Computed values

Formula & Symmetry & Case & Theory & Remark & Result \\
\hline
FeCo2Si3 & P212121 & - & DFT (r2SCAN) & - & V/N 10.7 Å^3/atom \\
NbRh4Ge & P4/mmm, No. 123 & - & DFT (r2SCAN) & - & formation energy from the elements -0.48 eV per atom \\
BaLaAlHfO6 & F-43m, No. 216 & (211) face & DFT (r2SCAN) & - & surface formation energy 1.41 J m-2 \\
TiIr2 & Cmmm, No. 65 & (311) face, sites: 1 & RPA, on RPBE's structures & - & ΔE_F* (RPA) -1.67 eV \\
LiAgO & I4/mmm, No. 139 & - & G0W0 with spin-orbit coupling & - & computed electronic band gap 2.59 eV \\
LiSr7Ir16O48 & Cm & - & DFT (r2SCAN) & the magnetic order is undecided & magnetic moment per atom 0.00 μB per atom \\
AlCr2VO6 & R3, No. 146 & (10-14) face & DFT (r2SCAN) & - & surface formation energy 1.79 J m-2 \\
Tb3Pd3Ga8 & Imm2, No. 44 & (010) face & DFT (r2SCAN) & - & workfunction 3.64 eV \\
PbIn16Se7S16 & C2, No. 5 & (11-1) face & DFT (r2SCAN) & perhaps lowered by a distortion & surface formation energy 0.36 J m-2 \\
YFeSb2O6 & P-31c & - & r2SCAN+U & - & maximum on-site magnetic moment 4.01 μ_B; magnetic polarization J 0.00 T; FM stabilisation energy against the most favourable competing order -7 meV per magnetic atom \\
Y2ZnF8 & P21/c, No. 14 & - & DD-r2SCANH with spin-orbit coupling & - & energy by which the lowest direct gap exceeds the band gap with the DD-r2SCANH functional 0.00 eV \\
Sr2ZnTiO5 & Ima2, No. 46 & - & hybrid DFT (HSE06) & - & computed electronic band gap 3.26 eV \\
Be2GeTe4 & I-4 & - & r2SCAN+rVV10 & - & calculated density 5.39 g/cm3; energy relative to competing phases 38 meV/atom; cohesive energy per atom 3.37 eV per atom \\
HgBe3Te4 & P-4m2, No. 115 & - & G0W0 with spin-orbit coupling & - & computed electronic band gap 1.60 eV \\
CsHf2S4 & P21/m, No. 11 & (001) face & DFT (r2SCAN) & - & workfunction 0.98 eV \\
TlNdP2S7 & P21/c, No. 14 & - & r2SCAN+rVV10 & 4f moments left out & magnetic moment per atom 0.00 μB per atom \\